{"compound": "product complex of the gas-phase ligand exchange V(N(CH3)2)4 + SiH2Cl2 → V(N(CH3)2)3Cl + SiH2ClN(CH3)2", "system": "2S+1 = 2", "method": "r2SCAN-D4//ωB97X-D3(BJ)", "remark": "not checked against measurements", "enthalpy at 298 K relative to the separated reactants [kJ/mol]": -76.6}